DFT results

PBEsol predicts that a thin (001)-oriented layer of FeCo (~8 Å slab cut parallel to {110} of the cubic parent structure, with Mn occupying the outermost Fe sites) has a magnetic moment per atom of 2.30 μB per atom.